Simulation summary

In2Se (diindium selenide) (P-3m1, no. 164) (-0.5% biaxial strain in the (11-20) plane) was studied in MACE-MPA-0 (machine-learned potential), where its E(ε) − E(0) equals 0.239 meV per atom and its average in-plane stress (σxx + σyy)/2 (tensile > 0) equals -0.267 GPa. NiCu2 (P-3m1, no. 164) (+1.5% uniaxial strain along [11-20]) was studied in MEAM (force field), where its E(ε) − E(0) equals 1.296 meV per atom and its axial stress under uniaxial loading (tensile positive) equals 2.332 GPa. beta-Sn (I41/amd) (-1.5% uniaxial strain along [110]) was studied in GFN1-xTB (tight binding), where its E(ε) − E(0) equals 1.299 meV per atom and its axial stress under uniaxial loading (tensile positive) equals -1.107 GPa. cubic diamond (carbon) (+2.4% biaxial strain in the (110) plane, other dimensions held) was studied in DFT (LDA), where its E(ε) − E(0) equals 23.95 meV per atom and its average in-plane stress (σxx + σyy)/2 (tensile > 0) equals 28.43 GPa.